Within r2SCAN on HSE06 geometries, a carbon–yttrium defect pair (C(O)–Y(Hf)) in monoclinic HfO2 (charge +2, spin 1/2, on the O site with 3 Hf at a mean 2.08 Å, about C1 symmetry, nucleus: O with 1 C at 1.37 Å, 1 Hf at 2.12 Å and 1 Y at 2.29 Å, 1.37 Å from the atom with the most spin) (remark: in a test radical the isotropic part was over 25% off the all-electron value) is found to have an isotropic ¹⁷O hyperfine coupling a of -23.2 MHz and an axial ¹⁷O hyperfine coupling b (A∥ = a + 2b) of -20.3 MHz. Within DFT-HSE06, a fluorine–zinc defect pair (F(O)–Zn(Al)) in α-Al2O3 (charge +1, spin 1/2, about C1 symmetry, nucleus: O with 3 Al at 1.84 to 1.95 Å and 1 Zn at 1.91 Å, 2.78 Å from the atom with the most spin) is found to have an isotropic ¹⁷O hyperfine coupling a of -4.91 MHz, an axial ¹⁷O hyperfine coupling b (A∥ = a + 2b) of -5.19 MHz, a quadrupole coupling eQVzz/h of ¹⁷O of 2.69 MHz, a field-gradient asymmetry η of 0.75, a net spin on the atom (in its Voronoi cell) of 0.028 electrons and a net s spin on the atom (in its PAW sphere) of 0.001 electrons. C on O's site next to C on O's site in monoclinic ZrO2 (P21/c) (charge -1, spin 1/2, on the O site with 4 Zr at a mean 2.21 Å and the O site with 3 Zr at a mean 2.09 Å, about C1 symmetry, nucleus: O with 3 Zr at 2.06 to 2.13 Å, 4.9 Å from the atom with the most spin) was studied in PBEsol on HSE06 geometries (remark: this charge is never the stable one), where its isotropic ¹⁷O hyperfine coupling a equals -5.78 MHz, its axial ¹⁷O hyperfine coupling b (A∥ = a + 2b) equals -0.85 MHz, its quadrupole coupling eQVzz/h of ¹⁷O equals -0.89 MHz and its net spin on the atom (in its Voronoi cell) equals 0.006 electrons.